[RPBE//rev-vdW-DF2] Si atoms adsorbed on the η2-phase CuAl (001) surface, Al/Cu-terminated, in the b < c < a cell setting, 1.23 nm² of surface per periodic cell (remark: not checked against measurements; lies above a mixture of thinner and denser layers in rev-vdW-DF2): average formation energy per adsorbate with respect to SiH4 and H2 gases, 8.1 adsorbates/nm² = 0.15 eV
[r²SCAN+rVV10//rev-vdW-DF2] adsorbed OH layer on ZrAl3(110) (D0₂₃ structure, Al-terminated), 1.47 nm² of surface per periodic cell (remark: not checked against measurements; the surface itself rearranges): average formation energy per adsorbate with respect to H2O and H2 gases, 10.2 adsorbates/nm² = -1.58 eV, average formation energy per adsorbate with respect to H2O and H2 gases, 12.2 adsorbates/nm² = -1.57 eV, average formation energy per adsorbate with respect to H2O and H2 gases, 14.3 adsorbates/nm² = -1.57 eV, average formation energy per adsorbate with respect to H2O and H2 gases, 16.3 adsorbates/nm² = -1.56 eV
[rev-vdW-DF2] adsorbed CN on the (100) surface of iridium, 1.19 nm² of surface per periodic cell: average formation energy per adsorbate at a coverage of 10.1 nm⁻², relative to gas-phase CH4, NH3 and H2 = 2.45 eV, average formation energy per adsorbate at a coverage of 11.8 nm⁻², relative to gas-phase CH4, NH3 and H2 = 2.76 eV, average formation energy per adsorbate at a coverage of 13.4 nm⁻², relative to gas-phase CH4, NH3 and H2 = 2.97 eV
[optB88-vdW//rev-vdW-DF2] Al-terminated Ni2Al3(10-11) with an adlayer of H atoms, 1.21 nm² of surface per periodic cell (remark: not checked against measurements; the surface itself rearranges; at best metastable in rev-vdW-DF2): mean energy of formation per adsorbate from H2(g) at 24.0 per nm² = -0.03 eV